First-principles data

At the HSE06 hybrid DFT level, RbSmO2 (No. 166) (remark: 4f levels left out) shows a theoretical band gap of 4.93 eV.